| compound | case | functional | mean electron mass [m_e] |
|---|---|---|---|
| ScSbSe3 | freestanding sheet, in-plane strain: +1.6%, biaxial | r²SCAN | 0.26 |
| ilmenite-type CaSnO3 | - | LMBJ | 0.55 |